Simulation summary

HSE06-D3(BJ)//r²SCAN+rVV10 predicts that the reaction Zn* + H(Me2amd)(g) → Zn(Me2amd)* + H* (on O) (Me2amd = N,N'-dimethylacetamidinate) at a top Zn atom (originally bonded to 3 O) on clean wurtzite ZnO(101̄0) surface (1.34 nm² cell) (remark: not checked against measurements) has a reaction energy of the ligand's uptake of -2.35 eV. RPBE//r²SCAN+rVV10 predicts that the reaction Hf(HCOO)2* + HCOOH(g) → Hf(HCOO)3* + H* (on O) at a top Hf atom (originally bonded to 5 O) on clean surface of amorphous HfO₂ (1.19 nm² cell) (remark: not checked against measurements; a state may be metastable; one patch of a glass that a learned potential made) has a reaction energy of the ligand's uptake of -0.21 eV. RPBE//r²SCAN+rVV10 gives the reaction GaI* + F* + HI(g) → GaI2* + HF(g) at a top Ga atom (originally bonded to 5 F) on (011̄2) GaF₃ at the fivefold site (2.01 nm² cell) (remark: not checked against measurements; a state may be metastable) a reaction energy of the ligand's uptake of 0.56 eV. ωB97M-V//r²SCAN+rVV10 predicts that the reaction In(NMe2)* + F* + Ga(NMe2)3(g) → In(NMe2)2* + GaF(NMe2)2(g) at a top In atom (originally bonded to 3 O and 3 F) on fluorinated bixbyite In2O3(111), with 3.4 F per nm² (1.78 nm² cell) (remark: not checked against measurements; a state may be metastable) has a reaction energy of the ligand's uptake of 0.42 eV. RPBE//r²SCAN+rVV10 gives the reaction AlCl3* + PMe3(g) → AlCl3(PMe3)* at a top Al atom (originally bonded to 3 O) on clean α-Al₂O₃(0001) surface (1.37 nm² cell) (remark: not checked against measurements; a state may be metastable) a reaction energy of the ligand's uptake of 1.79 eV. RPBE//r²SCAN+rVV10 gives the reaction Zr* + F* + Hacac(g) → Zr(acac)* + HF(g) at the added Zr atom (originally bonded to 6 F) on β-ZrF₄(100) + 1 ZrF₄ unit (1.54 nm² cell) (remark: not checked against measurements) a reaction energy of the ligand's uptake of -0.10 eV. rev-vdW-DF2//r²SCAN+rVV10 predicts that the reaction Si* + F* + Si(CH3)3(OCH3)(g) → Si(OCH3)* + SiF(CH3)3(g) at a top Si atom (originally bonded to 3 O and 1 F) on α-cristobalite SiO₂(101) with an F coverage of 4.9 nm⁻² (1.63 nm² cell) (remark: not checked against measurements) has a reaction energy of the ligand's uptake of -0.27 eV. RPBE//r²SCAN+rVV10 predicts that the reaction Co(C2H5)* + Cl* + C2H6(g) → Co(C2H5)2* + HCl(g) at a top Co atom (originally bonded to 5 Cl) on (101̄4) facet of CoCl₂ (1.49 nm² cell) (remark: not checked against measurements; another spin state is close in energy; its electronic state is in doubt) has a reaction energy of the ligand's uptake of 1.82 eV. r²SCAN+rVV10 predicts that the reaction AlCl* + F* + HCl(g) → AlCl2* + HF(g) at a top Al atom (originally bonded to 5 F) on α-AlF₃(011̄2), five-coordinated site (1.92 nm² cell) (remark: not checked against measurements; a state may be metastable) has a reaction energy of the ligand's uptake of 0.52 eV. RPBE//r²SCAN+rVV10 gives the reaction Ga(CH3)2* + F* + Al(CH3)3(g) → Ga(CH3)3* + AlF(CH3)2(g) at a top Ga atom (originally bonded to 3 F and 2 O) on fluorinated beta-Ga₂O₃(010), 11.6 F/nm² (1.37 nm² cell) (remark: not checked against measurements; a state may be metastable; the surface is metastable, as it has a lower form) a reaction energy of the ligand's uptake of 0.01 eV. rev-vdW-DF2//r²SCAN+rVV10 predicts that the reaction Zr(acac)2* + F* + Sn(acac)2(g) → Zr(acac)3* + SnF(acac)(g) at a top Zr atom (originally bonded to already come out onto the surface, 6.4 Å from its site, and has 6 F) on fluorinated m-ZrO₂(1̄11) with 18.0 F/nm² (in a rebuilt form of the surface, 1.33 nm² cell) (remark: not checked against measurements; crowded by its periodic images; includes a rearrangement of the surface; the surface has many rebuilt forms, and lower ones may exist; the surface is metastable, as it has a lower form) has a reaction energy of the ligand's uptake of -0.03 eV. HSE06-D3(BJ)//r²SCAN+rVV10 gives the reaction Ti(HCOO)3* + HCOOH(g) → Ti(HCOO)4* + H* (on O) at a top Ti atom (originally bonded to 5 O) on bare anatase TiO₂(101) (1.55 nm² cell) (remark: not checked against measurements; a state may be metastable; the last uptake includes an O atom's return to its site) a reaction energy of the ligand's uptake of -1.11 eV. ωB97M-V//r²SCAN+rVV10 gives the reaction Mg* + Hhfac(g) → Mg(hfac)* + H* (on O) at a top Mg atom (originally bonded to 5 O) on bare MgO(100) (1.41 nm² cell) (remark: not checked against measurements) a reaction energy of the ligand's uptake of -2.17 eV. HSE06-D3(BJ)//r²SCAN+rVV10 gives the reaction Y* + F* + HNMe2(g) → Y(NMe2)* + HF(g) at a top Y atom (originally bonded to 8 F) on (010) facet of YF₃ (1.66 nm² cell) (remark: not checked against measurements) a reaction energy of the ligand's uptake of 1.35 eV. ωB97M-V//r²SCAN+rVV10 gives the reaction Zr(acac)2* + F* + Hacac(g) → Zr(acac)3* + HF(g) at a top Zr atom (originally bonded to 6 F) on ZrF₄ (β polymorph), (100) surface (1.54 nm² cell) (remark: not checked against measurements; a state may be metastable; crowded by its periodic images) a reaction energy of the ligand's uptake of 0.13 eV. RPBE//r²SCAN+rVV10 predicts that the reaction GaCl2* + F* + HCl(g) → GaCl3* + HF(g) at a top Ga atom (originally bonded to 3 N and 3 F) on GaN(0001), with three F for every four top Ga atoms (1.40 nm² cell) (remark: not checked against measurements; a state may be metastable; the polar slab has an unscreened field) has a reaction energy of the ligand's uptake of -0.18 eV. r²SCAN+rVV10 predicts that the reaction Hf* + CO(g) → Hf(CO)* at a top Hf atom (originally bonded to 6 F) on (100) facet of HfF₄ (1.52 nm² cell) (remark: not checked against measurements) has a reaction energy of the ligand's uptake of -0.56 eV. rev-vdW-DF2//r²SCAN+rVV10 predicts that the reaction La(CH3)2* + Cl* + CH4(g) → La(CH3)3* + HCl(g) at a top La atom (originally bonded to 8 Cl) on LaCl3(10-10) (1.96 nm² cell) (remark: not checked against measurements) has a reaction energy of the ligand's uptake of 3.36 eV. ωB97M-V//r²SCAN+rVV10 predicts that the reaction AlI2* + F* + SiI4(g) → AlI3* + SiFI3(g) at a top Al atom (originally bonded to 4 F and 2 O) on amorphous-phase AlOF (in a rebuilt form of the surface, 1.39 nm² cell) (remark: not checked against measurements; a state may be metastable; one site of one small amorphous model) has a reaction energy of the ligand's uptake of 0.95 eV. HSE06-D3(BJ)//r²SCAN+rVV10 gives the reaction Sr* + F* + CH3OH(g) → Sr(OCH3)* + HF(g) at a top Sr atom (originally bonded to 7 F) on (111) facet of SrF₂ (1.29 nm² cell) (remark: not checked against measurements) a reaction energy of the ligand's uptake of 0.79 eV. r²SCAN+rVV10 gives the reaction Cu* + Cl* + CH4(g) → Cu(CH3)* + HCl(g) at a top Cu atom (originally bonded to 4 Cl) on (001) facet of CuCl₂ (1.67 nm² cell) (remark: not checked against measurements; a lower magnetic state may exist; a state may be metastable; an electron also moves, which the equation doesn't show; its electronic state is in doubt) a reaction energy of the ligand's uptake of 1.77 eV. rev-vdW-DF2//r²SCAN+rVV10 gives the reaction In(HCOO)2* + F* + HCOOH(g) → In(HCOO)3* + HF(g) at a top In atom (originally bonded to 6 F) on InF3(01-12) (1.17 nm² cell) (remark: not checked against measurements; a state may be metastable) a reaction energy of the ligand's uptake of 0.13 eV. HSE06-D3(BJ)//r²SCAN+rVV10 gives the reaction La* + F* + HCOOH(g) → La(HCOO)* + HF(g) at a top La atom (originally bonded to 9 F) on (0001) facet of LaF₃ (1.33 nm² cell) (remark: not checked against measurements) a reaction energy of the ligand's uptake of -0.05 eV. ωB97M-V//r²SCAN+rVV10 predicts that the reaction Zn(CO)* + CO(g) → Zn(CO)2* at a top Zn atom (originally bonded to 5 F) on ZnF2(110) (1.65 nm² cell) (remark: not checked against measurements; a state may be metastable) has a reaction energy of the ligand's uptake of 1.01 eV.